DFT results

SevenNet-l3i5 (machine-learned potential) run on SnSe2 (Fd-3m) finished: shear modulus (VRH average) = 13.19 GPa, Hill-averaged Young's modulus = 34.17 GPa, elastic stiffness constant C11 = 41.42 GPa, elastic stiffness constant C12 = 21.09 GPa, elastic stiffness constant C44 = 15.70 GPa, Poisson's ratio from the Hill-averaged bulk and shear moduli = 0.296
GGA-PBE run on SnGe2O6 (C2) finished: shear modulus (VRH average) = 16.85 GPa, Hill-averaged Young's modulus = 42.49 GPa, ω_max(Γ) of the simulation cell = 844.1 cm⁻¹, Poisson's ratio from the Hill-averaged bulk and shear moduli = 0.261, isotropic aggregate VP = 3.503 km/s, polycrystalline shear wave velocity = 1.992 km/s
GFN1-xTB (tight binding) run on Co6NiPdSi8 (R3) finished: shear modulus (VRH average) = 55.54 GPa, Hill-averaged Young's modulus = 149.4 GPa, elastic stiffness constant C11 = 244.4 GPa, elastic stiffness constant C12 = 133.0 GPa, elastic stiffness constant C13 = 125.2 GPa, elastic stiffness constant C33 = 202.2 GPa
LDA run on cubic AlP finished: shear modulus (VRH average) = 47.06 GPa, Hill-averaged Young's modulus = 119.7 GPa, elastic stiffness constant C11 = 130.0 GPa, elastic stiffness constant C12 = 66.03 GPa, elastic stiffness constant C44 = 60.99 GPa, ω_max(Γ) of the simulation cell = 446.4 cm⁻¹